Calculated properties

Ni1 Sb1 Te1 [P2₁3]; PBEsol+DMFT; maximum PM-phase persistent d-shell moment 0.095 Bohr magnetons; maximum instantaneous local moment of a d shell 0.995 Bohr magnetons; mass enhancement factor 1.214